formula, space group, system, method, remark, result
cadmium silicon diphosphide chalcopyrite, -, carriers: holes, "a model fitted to full electron-phonon transport (PBEsol, on bands fitted to HSE06's, with spin-orbit coupling)", -, "p-type PF_max (averaged over directions, model fitted to full electron-phonon matrix elements) 11 μW/(cm K²)"
Al₂CaSb₂, "R-3m, no. 166", "temperature: 300, mass of: Ca, mass: 173.0", "Boltzmann equation in r2SCAN+rVV10, with Ca's mass set to 173", -, "wave-like tunneling fraction of the lattice thermal conductivity at 300 K from the Boltzmann transport equation in r2SCAN with the mass of one element altered 1.40 %; four-phonon scattering fraction for heat-carrying modes at 300 K from the Boltzmann transport equation with r2SCAN and an altered atomic mass for one element 14.7 %; mean free path above which phonons carry half of the heat at 300 K (Boltzmann transport equation, r²SCAN, altered mass for one element) 22.7 nm; BTE-calculated LTC along the a axis at 300 K using r2SCAN with one element assigned a different mass 5.05 W/m·K; r2SCAN lattice thermal conductivity κ_lat in the b direction at 300 K from the Boltzmann transport equation with one element's mass altered 5.05 W/m·K; r²SCAN Boltzmann transport lattice thermal conductivity κ_lat along c at 300 K with an artificial mass for one element 4.56 W/m·K"
ScTi4N5, I4/mmm, spin-orbit: if heavy, r2SCAN, -, "α²F-weighted log-average phonon energy from r2SCAN, including any correction for SOC 31.3 meV; clean-limit λL (r2SCAN, SOC-corrected where applicable) 40 nm; coherence length ξ of the defect-free superconductor from r2SCAN, with any correction for spin-orbit interaction 41 nm; r2SCAN pairing gap variation over the Fermi surface, with spin-orbit correction if any 48 %; λ × mean-squared phonon energy from r2SCAN (SOC correction included, if any) 1225 meV²"
Bi₂NiO₄(102) surface, "P4/ncc, no. 130", NM calculation, r2SCAN+U, -, surface energy per unit area 0.7 J m-2
CuPt2O3, Cccm, -, r2SCAN+rVV10, -, formation energy per atom -0.6 eV atom⁻¹
gadolinium tungstate (Gd₂W₃O₁₂), "Pbcn, no. 60", -, r2SCAN, without LO-TO splitting, top zone-centre optical mode 1013 cm⁻¹
BaTeF6, P212121, -, r2SCAN, -, density 5.30 g/cm^3; decomposition energy ΔEd (compound minus competing phases) 24 meV/atom; energy of cohesion 4.20 eV atom⁻¹
AlHgRbSe₃(010) surface, "P2₁/c, no. 14", -, r2SCAN, -, surface energy per unit area 0.1 J m-2
Mn₂O₃Sr, "P-3m1, no. 164", -, r2SCAN+U, -, formation energy per atom -2.2 eV atom⁻¹
As₂Ru₂Sr, "I4/mmm, no. 139", -, r2SCAN, -, formation energy per atom -0.8 eV atom⁻¹
PtS₄Sn, "P-3m1, no. 164", "temperature: 300, mass of: Pt, mass: 118.7", "Boltzmann equation in r2SCAN+rVV10, with Pt's mass set to 118.7", -, "wave-like tunneling fraction of the lattice thermal conductivity at 300 K from the Boltzmann transport equation in r2SCAN with the mass of one element altered 0.00 %; four-phonon scattering fraction for heat-carrying modes at 300 K from the Boltzmann transport equation with r2SCAN and an altered atomic mass for one element 4.0 %; mean free path above which phonons carry half of the heat at 300 K (Boltzmann transport equation, r²SCAN, altered mass for one element) 112.8 nm; BTE-calculated LTC along the a axis at 300 K using r2SCAN with one element assigned a different mass 54.29 W/m·K; r2SCAN lattice thermal conductivity κ_lat in the b direction at 300 K from the Boltzmann transport equation with one element's mass altered 54.29 W/m·K; r²SCAN Boltzmann transport lattice thermal conductivity κ_lat along c at 300 K with an artificial mass for one element 1.49 W/m·K"
AgCu₃P₈, "P1, no. 1", -, r2SCAN, -, incompressibility 72 GPa
Al₅CuRe₈, "P4mm, no. 99", -, r2SCAN, -, formation energy per atom -0.3 eV atom⁻¹
O₂₄Sn₁₃, "P4₂/m, no. 84", "gap: G0W0, wavelength: 589, thickness: 500", r2SCAN, -, calculated Kane energy parameter of the lowest vertical band-to-band transition 0.00 eV
nickel(III) oxide hydroxide (NiO(OH)), "Cm, no. 8", -, r2SCAN+U, -, maximum magnetic moment on an individual atom 1.01 Bohr magnetons; saturation magnetization 0.35 T; energetic preference for ferromagnetism over the lowest-lying alternative ordering 3.4 meV per magnetic atom
Cs₂GeO₄Sr, "I-4, no. 82", -, r2SCAN, -, r2SCAN electronic dielectric constant 2.97
Hg₅NaPd₃, "Aem2, no. 39", -, r2SCAN, -, mean atomic volume 22 Å^3/atom
As₂Nb₃Te₂, "P-3m1, no. 164", -, r2SCAN+rVV10, -, mean atomic volume 22 Å^3/atom
V2Mo2O11, P1, -, r2SCAN+rVV10, -, incompressibility 101 GPa
beta-stannous selenide, "Cmcm, no. 63", -, HSE06 with spin-orbit coupling, -, minimum direct gap minus fundamental gap from HSE06 with spin-orbit coupling 0.11 eV; Eg(HSE06) − Eg(HSE06+SOC) 0.03 eV
MnTiSiO5, P-1, (011) surface, r2SCAN+U, -, surface energy per unit area 1.1 J m-2
Cl₆KNaSn₂(10-14) surface, "R3, no. 146", -, r2SCAN+rVV10, -, surface energy per unit area 0.2 J m-2
bismuth oxytelluride (Bi₂O₂Te), "C2/m, no. 12", -, r2SCAN, -, net magnetic moment μ 0.0 Bohr magnetons per atom
gadolinium disilicate (Gd₂Si₂O₇), "Fd-3m, no. 227", temperature: 300, r2SCAN, without scattering by spins, "highest principal lattice thermal conductivity (LTC) at 300 K from an r2SCAN phonon BTE calculation 5.86 W/m·K; mean κ_lat at 300 K with no phonon–isotope scattering (r2SCAN phonon BTE) 5.96 W/m·K; lattice thermal conductivity along the a axis at 300 K from the Boltzmann transport equation with r2SCAN 5.86 W/m·K; lattice thermal conductivity along the b axis at 300 K (BTE, r2SCAN) 5.86 W/m·K; lattice thermal conductivity along [001] at 300 K obtained by solving the BTE with r2SCAN force constants 5.86 W/m·K"